Li2CN2 [I4/mmm] by TASK -> calculated E$_{g}$^dir − E$_{g}$ (TASK) 0.02 eV
Ti$_{3}$Pd$_{5}$ [P4/mmm] by r2SCAN -> magnetic moment 0.0 Bohr magnetons per atom
SnGe$_{2}$Cl$_{6}$ [P$\bar{3}$1m] by r²SCAN+rVV10 -> formation enthalpy -0.9 eV/atom
Na2LiPr3Cl12 [P3] by r²SCAN+rVV10 -> formation enthalpy -2.5 eV/atom
Rb$_{2}$PtTe$_{2}$ [Immm] by r²SCAN+rVV10 -> density ρ 5.99 g/cm3, E$_{hull}$ (compound itself excluded from the hull) -54 meV per atom, cohesive energy E$_{c}$ 3.48 eV/atom
BaHI [P4/nmm], carriers: electrons by a calculation of masses (PBEsol's bands fitted to HSE06's, without spin-orbit coupling) -> minimum same-k energy spacing from the lowest conduction band to the next near the conduction band minimum in HSE06 1.17 eV
K$_{5}$Ba$_{2}$P$_{3}$ [P6$_{3}$/mmc] by r²SCAN+rVV10 -> calculated minimum vertical gap between the valence and conduction bands 1.67 eV
CaZn$_{3}$ [P6$_{3}$/mmc] by r2SCAN -> magnetic moment 0.0 Bohr magnetons per atom
Ba3NbBi5 [P63/mcm] by r²SCAN+rVV10 -> density ρ 8.42 g/cm3, cohesive energy E$_{c}$ 3.64 eV/atom, total DOS at the Fermi energy 0.578 per eV per atom
Pb$_{2}$Ta$_{3}$S$_{6}$ [R3m] by LDA -> average volume per atom 20 Å3/atom
Li2HgSiTe4 [I-4] by the Wannier-Mott model (on r²SCAN's masses and permittivity) -> Wannier-Mott exciton radius 10.6 Å, Wannier-Mott exciton binding energy 0.098 eV
PdIBr [P2$_{1}$/c], gap: HSE06, wavelength: 589, thickness: 500 by r²SCAN with independent particles and HSE06's gap -> ion-clamped dielectric constant within the independent-particle approximation (IPA) 11.66